Computed values

a-SiO$_{2}$ in the dried state (surface concentration of free OH: 1.4/nm²) with Si sites that are strained and exposed, reaction MoO2Cl2 → MoO2Cl2* (in which the surface's O-Si bond parts) at a full inhibitor layer of butanethiol (bound by BuSH → C4H9S* + H*; 0.7 per nm²), 1.45 nm² surface unit cell, gas-phase pressure of 10 Pa by transition-state theory on rev-vdW-DF2//r²SCAN+rVV10 (remark: not checked against measurements; an unconfirmed saddle; one patch of a glass that a learned potential made; the product can fall back, so it assumes a further step that takes 1 s; the slab has a lower form; with estimated vibrations) => log10 of the net rate per site in s⁻¹, ignoring competing reactions (250 °C) -2.0, log10 of the net rate per site in s⁻¹, ignoring competing reactions (400 °C) -4.7, log10 of the net rate per site in s⁻¹, ignoring competing reactions (550 °C) -6.4
Cu(111) (clean surface), reaction Hf(NMe2)4 → Hf(NMe2)3* + NMe2* (Hf(NMe2)4 = tetrakis(dimethylamido)hafnium) at a full inhibitor layer of 3-hexyne (bound by hexyne → C6H9* + ½ H2; 2.7 per nm²), less one molecule per cell,, 1.48 nm² surface unit cell, gas-phase pressure of 10 Pa by transition-state theory on r²SCAN+rVV10 (remark: not checked against measurements; an unconfirmed saddle; the inhibitors move aside, over an unknown barrier; the product can fall back, so it assumes a further step that takes 1 s; with estimated vibrations) => log10 of the net rate per site in s⁻¹, ignoring competing reactions (150 °C) -21.7, log10 of the net rate per site in s⁻¹, ignoring competing reactions (250 °C) -21.1, log10 of the net rate per site in s⁻¹, ignoring competing reactions (350 °C) -20.6
amorphous HfO$_{2}$ with 6.7 OH/nm², reaction O-H* + Si(nPr)(OMe)3 → O-Si(nPr)(OMe)2* + MeOH (Si(nPr)(OMe)3 = trimethoxy(propyl)silane), 1.19 nm² surface unit cell, gas-phase pressure of 10 Pa by transition-state theory on r²SCAN+rVV10 (remark: this method missed its lab check on sticking probabilities; one patch of a glass that a learned potential made; other bonds change too) => log10 of the net rate per site in s⁻¹, ignoring competing reactions (150 °C) 3.5, log10 of the net rate per site in s⁻¹, ignoring competing reactions (250 °C) 2.4, log10 of the net rate per site in s⁻¹, ignoring competing reactions (350 °C) 1.1, log10 of the net rate per site in s⁻¹, ignoring competing reactions (450 °C) 0.1
Ru(0001) (clean surface), reaction [CH3S]* + HfCp(NMe2)3 → NMe2* + [CH3S]Hf(C5H5)(NMe2)2 (HfCp(NMe2)3 = (cyclopentadienyl)tris(dimethylamido)hafnium) at a full inhibitor layer of methanethiol (bound by MeSH → CH3S* + ½ H2; 6.3 per nm²), 1.57 nm² surface unit cell, gas-phase pressure of 10 Pa by transition-state theory on r²SCAN+rVV10 (remark: not checked against measurements; from a constrained structure, not a true saddle; the final products' energy is unknown; with estimated vibrations) => log10 of the net rate per site in s⁻¹, ignoring competing reactions (150 °C) -34.6, log10 of the net rate per site in s⁻¹, ignoring competing reactions (250 °C) -29.3, log10 of the net rate per site in s⁻¹, ignoring competing reactions (350 °C) -25.7
clean TiN(100) surface, reaction Ru(EtCp)(dmpd) → C14H19Ru* + H* (by C-H scission, on the surface's metal atoms; Ru(EtCp)(dmpd) = (2,4-dimethylpentadienyl)(ethylcyclopentadienyl)ruthenium), 1.16 nm² surface unit cell, gas-phase pressure of 10 Pa by transition-state theory on optB88-vdW//r²SCAN+rVV10 (remark: r2SCAN+rVV10 missed its lab check on sticking probabilities; assumes that the H is carried off; its electronic state is in doubt) => log10 of the net rate per site in s⁻¹, ignoring competing reactions (150 °C) -6.4, log10 of the net rate per site in s⁻¹, ignoring competing reactions (250 °C) -5.3, log10 of the net rate per site in s⁻¹, ignoring competing reactions (350 °C) -4.7, log10 of the net rate per site in s⁻¹, ignoring competing reactions (450 °C) -4.1
W(110) (clean surface), reaction EtI → C2H5* + I* (EtI = iodoethane), 1.13 nm² surface unit cell, gas-phase pressure of 10 Pa by transition-state theory on r²SCAN+rVV10 (remark: this method missed its lab check on sticking probabilities; with estimated vibrations) => log10 of the net rate per site in s⁻¹, ignoring competing reactions (150 °C) 4.3, log10 of the net rate per site in s⁻¹, ignoring competing reactions (250 °C) 4.3, log10 of the net rate per site in s⁻¹, ignoring competing reactions (350 °C) 4.2, log10 of the net rate per site in s⁻¹, ignoring competing reactions (450 °C) 4.2
Mo(110) (clean surface), reaction MoOCl4 → MoCl4* + O*, 1.12 nm² surface unit cell, gas-phase pressure of 10 Pa by transition-state theory on rev-vdW-DF2//r²SCAN+rVV10 (remark: this method missed its lab check on sticking probabilities; a higher saddle may lie on the way; a lower, reacted state exists; a structure isn't fully relaxed; an unconfirmed saddle; with estimated vibrations) => log10 of the net rate per site in s⁻¹, ignoring competing reactions (150 °C) 4.2, log10 of the net rate per site in s⁻¹, ignoring competing reactions (250 °C) 4.2, log10 of the net rate per site in s⁻¹, ignoring competing reactions (350 °C) 4.1, log10 of the net rate per site in s⁻¹, ignoring competing reactions (450 °C) 4.1
β-Si$_{3}$N$_{4}$(0001) surface with OH and NH densities of 6.0 and 6.0 nm⁻², respectively, reaction O-[C4H12NSi]* + HfCl4 → O-HfCl3* + [C4H12NSi]Cl at a full inhibitor layer of bis(dimethylamino)dimethylsilane (bound by SiMe2(NMe2)2 + H* → SiC4H12N* + C2H7N; 2.0 per nm²), less one molecule per cell,, 1.50 nm² surface unit cell, gas-phase pressure of 10 Pa by transition-state theory on HSE06-D3(BJ)//r²SCAN+rVV10 (remark: not checked against measurements; the slab has a lower form; with estimated vibrations) => log10 of the net rate per site in s⁻¹, ignoring competing reactions (150 °C) -32.2, log10 of the net rate per site in s⁻¹, ignoring competing reactions (250 °C) -23.5, log10 of the net rate per site in s⁻¹, ignoring competing reactions (350 °C) -17.7
hydroxylated monoclinic ZrO2(-111), with 4.5 bridging OH per nm², reaction C3H9Si* + H2 → C3H10Si + H* at a full inhibitor layer of (dimethylamino)trimethylsilane (bound by SiMe3(NMe2) + H* → SiC3H9* + C2H7N; 3.0 per nm²), 1.33 nm² cell, gas at 10 Pa by transition-state theory on rev-vdW-DF2//r²SCAN+rVV10 (remark: r2SCAN+rVV10 missed its lab check on layers' densities and losses; with estimated vibrations) => log10 of the net rate per site in s⁻¹, ignoring competing reactions (150 °C) -22.1, log10 of the net rate per site in s⁻¹, ignoring competing reactions (250 °C) -17.4, log10 of the net rate per site in s⁻¹, ignoring competing reactions (350 °C) -14.1, log10 of the net rate per site in s⁻¹, ignoring competing reactions (450 °C) -11.8
Cu$_{2}$O(100) model of the Cu native oxide, with 5.6 bridging OH sites per nm², reaction Ru(tmm)(CO)3 → Ru(tmm)(CO)2* + CO (Ru(tmm)(CO)3 = tricarbonyl(trimethylenemethane)ruthenium) at a full inhibitor layer of ethanol (bound by EtOH + OH* → C2H5O* + H2O; 5.6 per nm²), less one molecule per cell,, 1.43 nm² surface unit cell, gas-phase pressure of 10 Pa by transition-state theory on HSE06-D3(BJ)//r²SCAN+rVV10 (remark: not checked against measurements; with estimated vibrations) => log10 of the net rate per site in s⁻¹, ignoring competing reactions (150 °C) -33.7, log10 of the net rate per site in s⁻¹, ignoring competing reactions (250 °C) -27.5, log10 of the net rate per site in s⁻¹, ignoring competing reactions (350 °C) -23.2
amorphous TiO$_{2}$ with 4.1 OH/nm², reaction O-[C4H12NSi]* + TiCl4 → O-TiCl3* + [C4H12NSi]Cl* at a full inhibitor layer of bis(dimethylamino)dimethylsilane (bound by SiMe2(NMe2)2 + H* → SiC4H12N* + C2H7N; 2.0 per nm²), 1.46 nm² surface unit cell, gas-phase pressure of 10 Pa by transition-state theory on HSE06-D3(BJ)//r²SCAN+rVV10 (remark: not checked against measurements; one patch of a glass that a learned potential made; the product can fall back, so it assumes a further step that takes 1 s; with estimated vibrations) => log10 of the net rate per site in s⁻¹, ignoring competing reactions (150 °C) -5.6, log10 of the net rate per site in s⁻¹, ignoring competing reactions (250 °C) -7.2, log10 of the net rate per site in s⁻¹, ignoring competing reactions (350 °C) -8.2
amorphous Al$_{2}$O$_{3}$ with 7.2 OH/nm², reaction O-H* + MoF6 → O-MoF5* + HF at a full inhibitor layer of ethanol (bound by EtOH + OH* → C2H5O* + H2O; 5.4 per nm²), less one molecule per cell,, 1.11 nm² surface unit cell, gas-phase pressure of 10 Pa by transition-state theory on r²SCAN+rVV10 (remark: not checked against measurements; one patch of a glass that a learned potential made; the slab has a lower form; with estimated vibrations) => log10 of the net rate per site in s⁻¹, ignoring competing reactions (250 °C) -4.9, log10 of the net rate per site in s⁻¹, ignoring competing reactions (400 °C) -4.0, log10 of the net rate per site in s⁻¹, ignoring competing reactions (550 °C) -3.5
amorphous MoO$_{3}$ slab with a surface OH density of 4.1 per nm², modeling the native oxide on molybdenum, reaction O-H* + MoO2Cl2 → O-MoO2Cl* + HCl at a full inhibitor layer of aniline (bound by aniline + OH* → C6H6N* + H2O; 2.7 per nm²), 1.46 nm² surface unit cell, gas-phase pressure of 10 Pa by transition-state theory on rev-vdW-DF2//r²SCAN+rVV10 (remark: not checked against measurements; from a constrained structure, not a true saddle; one patch of a glass that a learned potential made; with estimated vibrations) => log10 of the net rate per site in s⁻¹, ignoring competing reactions (250 °C) -2.9, log10 of the net rate per site in s⁻¹, ignoring competing reactions (400 °C) -2.5, log10 of the net rate per site in s⁻¹, ignoring competing reactions (550 °C) -2.2
native cobalt oxide, modelled as wurtzite CoO(0001) with 5.7 bridging OH/nm², reaction HfCl4 → HfCl4* (between the inhibitors) at a full inhibitor layer of aniline (bound by aniline + OH* → C6H6N* + H2O; 3.6 per nm²), 1.40 nm² surface unit cell, gas-phase pressure of 10 Pa by transition-state theory on HSE06-D3(BJ)//r²SCAN+rVV10 (remark: not checked against measurements; a lower path may exist; from a constrained structure, not a true saddle; the top may be a constrained point on the way into the layer; with estimated vibrations) => log10 of the net rate per site in s⁻¹, ignoring competing reactions (150 °C) -9.1, log10 of the net rate per site in s⁻¹, ignoring competing reactions (250 °C) -4.8, log10 of the net rate per site in s⁻¹, ignoring competing reactions (350 °C) -1.9
silicon (100) surface, 2×1 dimer reconstruction, with one hydrogen atom on each dimer atom, reaction SnCl4 → SnCl3* + Cl* (opening one of the surface's Si-Si bonds), 1.18 nm² surface unit cell, gas-phase pressure of 10 Pa by transition-state theory on HSE06-D3(BJ)//r²SCAN+rVV10 (remark: r2SCAN+rVV10 missed its lab check on sticking probabilities; other bonds change too; with estimated vibrations) => log10 of the net rate per site in s⁻¹, ignoring competing reactions (150 °C) -9.1, log10 of the net rate per site in s⁻¹, ignoring competing reactions (250 °C) -7.3, log10 of the net rate per site in s⁻¹, ignoring competing reactions (350 °C) -6.1, log10 of the net rate per site in s⁻¹, ignoring competing reactions (450 °C) -5.4